amorphous form of InGaZnO<sub>4</sub>, O atom (bonded to 1 In and 2 Ga; 3.62 Å from the defect) at interstitial H (charge -1; as a hydroxyl; nearest metals Zn at 2.3 Å, Zn at 2.5 Å, Ga at 2.6 Å, Zn at 2.6 Å and Ga at 2.7 Å) by r2SCAN meta-GGA (remark: not checked against measurements; a learned potential made the glass; metals trap two of the electrons, and in HSE06 such forms are almost never as stable as charge +1; without the cell's charged background, about 0.2 eV higher per unit of positive charge; with the core hole its sign may differ) -> ΔE<sub>B</sub>(O 1s, initial state) with respect to the pristine-film O average 0.38 eV, initial-state oxygen 1s core-electron binding energy minus that of the same atom without the defect -0.05 eV